First-principles data

* metallic rhodium (space group Fm-3m, no. 225), Ge randomly substituted for Rh, c = 2.9/100 per lattice site: GGA-PBEsol smallest nearest-neighbour separation between germanium atoms 2.91 angstrom, smallest separation between any germanium atom and its nearest rhodium neighbour 2.56 angstrom, smallest nearest-neighbour separation between rhodium atoms 2.63 angstrom